Calculated properties

crystal & case & theory & remark & standard-state Gibbs free energy change (25 °C) [kJ/mol] \\
\hline
aqueous conversion of [Ni(C3H2O4)2(H2O)2]²⁻ (octahedral, triplet, ligand bound by 4 carboxyl O) to [Ni(C3H2O4)2(H2O)3]²⁻ (octahedral, triplet, ligand bound by 3 carboxyl O) & balanced by liquid water; ligand, in any protonation state: malonate & LC-ωPBE-D3(BJ)/SMD//B3LYP-D4 with no outer waters & not checked against measurements & 28.5 \\
aqueous conversion of [Sn(C2H4O7P2)(H2O)2]²⁻ (seesaw, singlet, ligand bound by 2 phosphoryl O, protonated at alcohol O) to [Sn(C2H4O7P2)]²⁻ (trigonal pyramidal, singlet, ligand bound by 1 alcohol O and 2 phosphoryl O, protonated at phosphoryl O) & balanced by liquid water; ligand, in any protonation state: 1-hydroxyethane-1,1-diphosphonate & ωB97M-V/SMD//B3LYP-D4 with 12 explicit outer waters and a learned potential's vibrations & not checked against measurements; unsure by about 10 kJ/mol & 38.0 \\
aqueous conversion of [Ta(C4H2O4)(OH)3(H2O)] (octahedral, singlet, ligand bound by 2 carboxyl O) to [Ta(C4H3O4)(OH)4(H2O)] (octahedral, singlet, ligand bound by 1 carboxyl O, protonated at carboxyl O) & balanced by liquid water; ligand, in any protonation state: maleate & ωB97M-V/SMD//B3LYP-D4 with no outer waters & not checked against measurements & 3.7 \\
aqueous conversion of [Mn(C4H4O6)(H2O)3] (octahedral, sextet, ligand bound by 1 alcohol OH and 2 carboxyl O, protonated at alcohol O and coordinated alcohol O) to [Mn(C4H4O6)(H2O)5] (octahedral, sextet, ligand bound by 1 carboxyl O, protonated at alcohol O ×2) & balanced by liquid water; ligand, in any protonation state: L-tartrate & PBE0-D3(BJ)/SMD//B3LYP-D4 with no outer waters & not checked against measurements & 15.3 \\